Simulation summary

## monoclinic MgWO4(010)/orthorhombic Ba2ZnAs2(010) stack, coincidence cell 2
r2SCAN+rVV10 results
interfacial work of separation: 0.988 J/m2
shortest nearest-neighbor distance across the interface: 2.69 Å
dipole potential step across the interface: 0.660 eV

## cubic MgSe(100)/cubic MgS(100) stack
r2SCAN+rVV10 results
interfacial work of separation: 0.340 J/m2
shortest nearest-neighbor distance across the interface: 2.78 Å
dipole potential step across the interface: 0.122 eV

## monoclinic ZnWO4(111)/monoclinic GdTaO4(11-1) stack
r2SCAN+rVV10 results
interfacial work of separation: 1.15 J/m2
shortest nearest-neighbor distance across the interface: 2.00 Å
dipole potential step across the interface: 0.363 eV

## F-43m ZnS(110) on I-42d ZnGeP2(110)
r2SCAN+rVV10 results
interfacial work of separation: 1.56 J/m2
shortest nearest-neighbor distance across the interface: 2.30 Å
dipole potential step across the interface: -0.159 eV